First-principles data

According to AMSET without the carriers' screening of phonons (r2SCAN's bands fitted to HSE06's, with spin-orbit coupling), the magnesium antimonide Mg3Sb2 [P2_13] (temperature: 300, bands: hse06, carriers: electrons, doping: 19) has an electron mobility at room temperature (AMSET) of 51 cm²/(V s), an AMSET-calculated n-type mobility at room temperature along the axis with the second-highest mobility of 51 cm²/(V s), a fraction of electron scattering due to polar phonons in the pure crystal at room temperature of 92 %, an inverse electron lifetime due to polar phonons in the impurity-free crystal at room temperature of 54.1 per ps, a μe (n = 10¹⁹ cm⁻³, 300 K, AMSET) of 35 cm²/(V s) and a σ (AMSET, ne = 10¹⁹ cm⁻³, T = 300 K) of 56 S/cm. As measured, Mg3Sb2 (P-3m1) has an electron mobility of 20 cm²/(V s) (298 K).
According to AMSET without the carriers' screening of phonons (r2SCAN's bands fitted to HSE06's, with spin-orbit coupling), Sn3RhCo3Ge3Te6 [R3] has an electron mobility at room temperature (AMSET) of 78 cm²/(V s), a peak n-type thermoelectric power factor S²σ at room temperature from AMSET of 29.9 μW/(cm K²), a S (AMSET, ne = 10¹⁹ cm⁻³, T = 300 K) of -385 μV K⁻¹, a maximum n-type thermoelectric figure of merit at room temperature for an assumed κL of 0.61, an AMSET-calculated n-type mobility at room temperature along the axis with the second-highest mobility of 62 cm²/(V s) and an inverse electron lifetime due to polar phonons in the impurity-free crystal at room temperature of 20.1 per ps.
According to AMSET (r2SCAN's bands fitted to HSE06's, with spin-orbit coupling), GaSbO4 [I41md] (temperature: 300, bands: hse06, carriers: electrons, doping: 19) has an electron mobility at room temperature (AMSET) of 276 cm²/(V s), an AMSET-calculated n-type mobility at room temperature along the axis with the second-highest mobility of 258 cm²/(V s), a fraction of electron scattering due to polar phonons in the pure crystal at room temperature of 94 %, an inverse electron lifetime due to polar phonons in the impurity-free crystal at room temperature of 22.3 per ps, a μe (n = 10¹⁹ cm⁻³, 300 K, AMSET) of 171 cm²/(V s) and a σ (AMSET, ne = 10¹⁹ cm⁻³, T = 300 K) of 273 S/cm.
At the AMSET without the carriers' screening of phonons (r2SCAN's bands fitted to HSE06's, with spin-orbit coupling) level, sulvanite-type VCu3Te4 (temperature: 300, bands: hse06, carriers: electrons, doping: 19) shows an electron mobility at room temperature (AMSET) of 89 cm²/(V s), an AMSET-calculated n-type mobility at room temperature along the axis with the second-highest mobility of 89 cm²/(V s), a fraction of electron scattering due to polar phonons in the pure crystal at room temperature of 95 %, an inverse electron lifetime due to polar phonons in the impurity-free crystal at room temperature of 18.0 per ps, a μe (n = 10¹⁹ cm⁻³, 300 K, AMSET) of 49 cm²/(V s) and a σ (AMSET, ne = 10¹⁹ cm⁻³, T = 300 K) of 79 S/cm.